1. Co2Pd3Ni4 (space group C2/m): EAM (force field) lowest zone-centre optic mode frequency (negative when imaginary) 123.3 cm^-1